Computed values

Bi6MoO12 [R-3, No. 148] by DD-RSH-CAM with spin-orbit coupling -> computed smallest vertical gap relative to the band gap Eg, both from DD-RSH-CAM 0.27 eV
Be2Ge2As3P [C2, No. 5] by DD-RSH-CAM with spin-orbit coupling -> computed smallest vertical gap relative to the band gap Eg, both from DD-RSH-CAM 0.33 eV
Mg2CdZnS4 [Pmn21, No. 31] by DD-RSH-CAM with spin-orbit coupling -> computed smallest vertical gap relative to the band gap Eg, both from DD-RSH-CAM 0.00 eV
Pb2Pa2O7 [Fd-3m, No. 227] by DD-RSH-CAM with spin-orbit coupling -> computed smallest vertical gap relative to the band gap Eg, both from DD-RSH-CAM 0.04 eV
TmBiO3 [R3c, No. 161] by DD-RSH-CAM (remark: 4f levels left out) -> computed smallest vertical gap relative to the band gap Eg, both from DD-RSH-CAM 0.16 eV
scheelite-type calcium molybdate [I41/a, No. 88] by DD-RSH-CAM with spin-orbit coupling -> computed smallest vertical gap relative to the band gap Eg, both from DD-RSH-CAM 0.00 eV
Ba2Zr2Si3O12 [P213, No. 198] by DD-RSH-CAM with spin-orbit coupling -> computed smallest vertical gap relative to the band gap Eg, both from DD-RSH-CAM 0.01 eV
Na4AgCl5 [I4/m, No. 87] by DD-RSH-CAM with spin-orbit coupling -> computed smallest vertical gap relative to the band gap Eg, both from DD-RSH-CAM 0.72 eV
zirconium germanate [I41/a, No. 88] by DD-RSH-CAM with spin-orbit coupling -> computed smallest vertical gap relative to the band gap Eg, both from DD-RSH-CAM 0.18 eV
SnSbSe2Cl [Pnma, No. 62] by DD-RSH-CAM with spin-orbit coupling -> computed smallest vertical gap relative to the band gap Eg, both from DD-RSH-CAM 0.00 eV
YSc2N3 [P-3m1, No. 164] by DD-RSH-CAM with spin-orbit coupling -> computed smallest vertical gap relative to the band gap Eg, both from DD-RSH-CAM 0.84 eV
LiSb3O8 [C2/c, No. 15] by DD-RSH-CAM with spin-orbit coupling -> computed smallest vertical gap relative to the band gap Eg, both from DD-RSH-CAM 0.00 eV
Ba6Sc2Ga4O15 [Cc, No. 9] by DD-RSH-CAM with spin-orbit coupling -> computed smallest vertical gap relative to the band gap Eg, both from DD-RSH-CAM 0.00 eV
MgZn4S5 [P3m1, No. 156] by DD-RSH-CAM with spin-orbit coupling -> computed smallest vertical gap relative to the band gap Eg, both from DD-RSH-CAM 0.00 eV
LaInS3 [Pnma] by DD-RSH-CAM with spin-orbit coupling -> computed smallest vertical gap relative to the band gap Eg, both from DD-RSH-CAM 0.22 eV
zinc-blende CdS [F-43m] by DD-RSH-CAM with spin-orbit coupling -> computed smallest vertical gap relative to the band gap Eg, both from DD-RSH-CAM 0.00 eV
AgMg2InTe4 [I-42m, No. 121] by DD-RSH-CAM with spin-orbit coupling -> computed smallest vertical gap relative to the band gap Eg, both from DD-RSH-CAM 0.00 eV